Computed values

| compound | symmetry | theory | mean atomic volume [Å³/atom] |
|---|---|---|---|
| TiWRuC | P63mc | PET-OMat-S (machine-learned potential) | 13 |